DFT results

According to r²SCAN+SOC, free holes in trigonal AgPt2Se3 in P-3m1 (remark: The undoped crystal's own electrons and holes change the coefficient by 10 μV/K or more up to 10¹⁹ per cm³ at 300 K, up to 10²⁰ at 600 K and up to 10²¹ at 900 K, and the second set's often at heavier doping and lower temperature too. Those values, of which some even have their sign reversed, hang on the gap, and on giving electrons and holes the same relaxation time. r2SCAN usually makes a gap too narrow. HSE06 gives these bands a gap of 0.55 eV) has a 600 K Seebeck coefficient when doped to 1e+18 carriers per cubic centimeter of -226 μV/K, a 600 K Seebeck coefficient when doped to 1e+19 carriers per cubic centimeter of -190 μV/K, a 600 K Seebeck coefficient when doped to 1e+20 carriers per cubic centimeter of 199 μV/K and a 600 K Seebeck coefficient when doped to 1e+21 carriers per cubic centimeter of 156 μV/K.
At the r²SCAN level, tetragonal CuAlSiSe4 in I-4 shows an ε∞ of 6.59, an ionic dielectric constant of 1.99, a refr. index of 2.57, a double refraction of 0.044, a sub-bandgap reflectance of 0.193 and an optical polarizability of 25.3 Å³ per formula unit.
According to r²SCAN+SOC, tetragonal ordered AgGa0.5Al0.5Te2 in I-4 has an intrinsic a-axis thermopower at 600 K of -519 μV/K, an intrinsic a-axis thermopower at 900 K of -292 μV/K, a c-axis Seebeck coefficient αc (undoped, T = 600 K) of -438 μV/K and a c-axis Seebeck coefficient αc (undoped, T = 900 K) of -222 μV/K.
According to r²SCAN+rVV10, BaGa2Se4 in Cccm has a nearest-neighbour Ga–Se distance of 2.40 Å and a nearest-neighbour Ba–Se distance of 3.36 Å.
According to r²SCAN+rVV10, tetragonal RbCuMnTe2 in I-4m2 has a vibrational free energy F_vib at T = 50 K of 18 meV/atom, a vibrational free energy F_vib at T = 100 K of 10 meV/atom, a vibrational free energy F_vib at T = 200 K of -21 meV/atom, a vibrational free energy F_vib at T = 298 K of -63 meV/atom, a vibrational free energy F_vib at T = 600 K of -236 meV/atom and a vibrational free energy F_vib at T = 1000 K of -526 meV/atom.
According to r²SCAN, pyrite-type GeN2 in Pa-3 (at 300 K) has a frequency ω at which the normalized cumulative κL reaches 50% of 108 cm-1 and a frequency ω at which the normalized cumulative κL reaches 90% of 261 cm-1.
At the r²SCAN+SOC level, L12 LuAl3 in Pm-3m (remark: The undoped crystal's own electrons and holes change the coefficient by 10 μV/K or more up to 10²¹ per cm³ at 300 K, up to 10²¹ at 600 K and up to 10²¹ at 900 K, and the second set's often at heavier doping and lower temperature too. Those values, of which some even have their sign reversed, hang on the overlap, and on giving electrons and holes the same relaxation time. r2SCAN can close a real gap. HSE06 gives these bands no gap) shows an intrinsic carrier density at 300 K of 5.8e+21 per cm³, an intrinsic carrier density at 600 K of 5.8e+21 per cm³ and an intrinsic carrier density at 900 K of 5.8e+21 per cm³.
According to r²SCAN, AuBe5-type ZrNi5 in F-43m has an rms atomic displacement of zirconium per Cartesian direction at 298 K of 0.066 Å and an rms atomic displacement of nickel per Cartesian direction at 298 K of 0.077 Å.
According to r²SCAN, orthorhombic VAs in Cmcm has a V a-axis RMS displacement at 298 K of 0.074 Å, a r.m.s. amplitude of vibration of vanadium parallel to the b axis at 298 K of 0.079 Å, a √⟨u_c²⟩ of V at 298 K of 0.060 Å, an As a-axis RMS displacement at 298 K of 0.066 Å, a r.m.s. amplitude of vibration of arsenic parallel to the b axis at 298 K of 0.067 Å and a √⟨u_c²⟩ of As at 298 K of 0.067 Å.
According to HSE06+SOC, conduction-band electrons in monoclinic Ti(TeO3)2 in P21/c has a 300 K Seebeck coefficient when doped to 1e+18 carriers per cubic centimeter of -477 μV/K, a 300 K Seebeck coefficient when doped to 1e+19 carriers per cubic centimeter of -283 μV/K, a 300 K Seebeck coefficient when doped to 1e+20 carriers per cubic centimeter of -128 μV/K and a 300 K Seebeck coefficient when doped to 1e+21 carriers per cubic centimeter of -81 μV/K.
At the HSE06+SOC level, cubic Ag3AsO4 in P-43n shows a thermoelectric power of the undoped crystal at 900 K of -536 μV/K.
According to r²SCAN, orthorhombic LiCaAs in Pnma has an rms atomic displacement of lithium per Cartesian direction at 0 K of 0.088 Å, an rms atomic displacement of calcium per Cartesian direction at 0 K of 0.053 Å and an rms atomic displacement of arsenic per Cartesian direction at 0 K of 0.043 Å.